Calculations on MgZn$_3$Si$_2$O$_8$ (Cm, #8) with r2SCAN+D4 (remark: doubtful: the cell and its end members may not have kept one structure) yield an energy of mixing from Mg2SiO4 and Zn2SiO4 in the Cmc21 structure of 1.294 meV/atom.
Calculations on Mg$_3$ZnSi$_2$O$_8$ (Cm, #8) with r2SCAN (remark: doubtful: the cell and its end members may not have kept one structure) yield an energy of mixing from Mg2SiO4 and Zn2SiO4 in the Cmc21 structure of 0.519 meV/atom.
Calculations on MgZnSiO$_4$ (Cmc2$_1$, #36) with rigid-ion Morse (force field) (remark: doubtful: the cell and its end members may not have kept one structure) yield an energy of mixing from Mg2SiO4 and Zn2SiO4 in the Cmc21 structure of 10.96 meV/atom.